Calculated properties

Calculations on a NiCl₂/purge/Si₂H₆/purge thermal ALD cycle for Ni₂Si on δ-Ni₂Si(100) (Ni-terminated, axes ordered b < a < c) (doses: 10 Pa for 2 s then 100 Pa for 10 s, with 5 s purges) with a mean-field microkinetic model on rev-vdW-DF2 (worse than guessing on published processes) (remark: this model missed its lab check; growth from the precursor alone may be false; some by-products' volatility is assumed; saturation is unsure, as dense layers rebuild the surface; by-products leave only because the model's crowding weakens their binding; unlimited, CVD-like growth from an endless supply of gas, off the film's composition, with solid NiCl2 favoured; the amount may depend on the film's assumed reach) yield a net growth per cycle (GPC) of Ni at 300 °C of 54 atoms/nm² and a net growth per cycle (GPC) of Si at 300 °C of 110 atoms/nm². With a mean-field microkinetic model on optB88-vdW//rev-vdW-DF2 (worse than guessing on published processes), we obtain for thermal ALD of NiSi on Ni/Si-terminated NiSi(111) using NiCl₂(tmeda) followed by SiH₄ (doses: 10 Pa for 2 s then 100 Pa for 10 s, with 5 s purges, tmeda: tetramethylethylenediamine) (remark: this model missed its lab check; growth from the precursor alone may be false; the model has no sink for the precursor's carbon, so any that stays limits growth; some by-products' volatility is assumed; self-limited growth, off the film's composition; the amount may depend on the film's assumed reach) a net growth per cycle (GPC) of Ni at 300 °C of 19 atoms/nm², a net growth per cycle (GPC) of Si at 300 °C of 37 atoms/nm², a net growth per cycle (GPC) of Ni at 400 °C of 21 atoms/nm² and a net growth per cycle (GPC) of Si at 400 °C of 43 atoms/nm². With a mean-field microkinetic model on rev-vdW-DF2 (worse than guessing on published processes), we obtain for thermal ALD of NiSi2 on Si-terminated NiSi2(111) from NiCp2, then SiHCl3, then H2 (doses: 10 Pa for 2 s then 100 Pa for 10 s then 100 Pa for 10 s, with 5 s purges) (remark: this model missed its lab check; growth from the precursor alone may be false; the model has no sink for the precursor's carbon, so any that stays limits growth; saturation is unsure, as dense layers rebuild the surface; self-limited growth, off the film's composition, with solid C favoured; not yet steady) a net growth per cycle (GPC) of Ni at 300 °C of 0.28 atoms/nm² and a net growth per cycle (GPC) of Si at 300 °C of 0.13 atoms/nm².